1. amorphous In-Ga oxide (In:Ga = 1:5), Ga atom (bonded to 4 O at 1.83 to 1.88 Å) (the higher in coupling of 2 such), defect-free, quenched sample 6: DFT (r2SCAN) (remark: such values missed their lab check; a learned potential made the glass) quadrupole interaction constant C_Q of the ⁷¹Ga nucleus 17.3 MHz, quadrupolar asymmetry 0.06
2. amorphous-phase Ga<sub>2</sub>O<sub>3</sub>, Ga atom (bonded to 5 O; 2.59 Å from the defect) at interstitial H (charge -1; as a hydroxyl; nearest metals Ga at 2.4 Å, Ga at 2.5 Å, Ga at 2.6 Å, Ga at 2.6 Å and Ga at 2.9 Å): DFT (r2SCAN) (remark: such values missed their lab check; a learned potential made the glass; metals trap two of the electrons; includes a lasting rearrangement of the glass) quadrupole interaction constant C_Q of the ⁷¹Ga nucleus 23.4 MHz, quadrupolar asymmetry 0.18